Q: What does rMS-RPBEl give for the (111) surface of cubic iron (space group Fm3̄m) (5.9 Å thin film) (remark: doubtful)?
A: The specific surface energy is 2.36 J m⁻².
Measurements on Fe (phase not stated) find a mean surface energy of 1.95 J/m² (crystal-vapor).

Task: estimate the HSE12 result for the (001) surface of AgBO2 (space group C2/c) (9.5 Å film).
Answer: electron affinity (EA) 3.65 eV

Q: What does HSE06 give for orthorhombic CaMgTi₄O₈ (space group Amm2)?
A: The energy of mixing ΔE_mix (reference states: CaTi₂O₄ and MgTi₂O₄, both in space group Cmcm) is 0.970 meV/atom.

Task: estimate the LDA result for rhombohedral Ba₂Pd₆SiAs (space group R3̄m).
Answer: near-Fermi-level density of states (DOS, window half-width ≈ 0.2 eV) 0.410 states/eV per atom

Task: estimate the rVV10 result for a neutral F vacancy (site 1 of 6) in CaSb2F12 (space group C2) (45-atom cell).
Answer: net spin magnetic moment per cell 1 μ_B and largest single-site spin moment (m_max) 0.153 μ_B

Task: estimate the HSE06 result for the (100) surface of tetragonal BaMnFeP₂ (space group I4̄m2) (5.7 Å thin film).
Answer: magnetic moment per atom 1.28 μB/atom

Q: What does r²SCAN give for monoclinic lanthanum yttrium oxide (space group C2/m) (remark: doubtful)?
A: The conduction-band effective mass is 1.16 m_0.

Q: What does GAM give for an Au-for-In substitution (AuIn) (site 2 of 2) in rhombohedral In₃Te₄ (space group R3̄m) (1 out of 12) (remark: doubtful: it includes the strain energy of another functional's geometry)?
A: The substitution energy is 0.97 eV.